DFT results

tetragonal Al2LaO6Y (P4/mmm)
functional: LDA
remark: doubtful: it includes the strain energy of another functional's geometry
enthalpy of mixing ΔH_mix from the Pm-3m end members LaAlO3 and YAlO3: 4.077 meV per atom